Simulation summary

Within DD-r2SCANH with spin-orbit coupling, Ba2NI (space group R-3m) is found to have a bandgap difference (lowest direct − fundamental, DD-r2SCANH) of 0.00 eV. antiperovskite AlSc3C (space group Pm-3m, no. 221) was studied in r²SCAN, where its net spin moment equals 0.00 Bohr magnetons per atom.